Computed values

Crystal; Theory; Vickers hardness (empirical estimate) [GPa]; Longitudinal speed of sound in a polycrystal [km/s]; Transverse speed of sound in a polycrystal [km/s]; Elastic Debye temperature [K]; experiment
GaP; MACE-MPA-0 (machine-learned potential); 6.224; 5.810; 3.209; 386.5; Knoop hardness 964 kgf/mm², or 9.45 GPa (zincblende), longitudinal speed of sound 6.33 km/s, transverse speed of sound 3.75 km/s, Debye temperature 456 K (zincblende)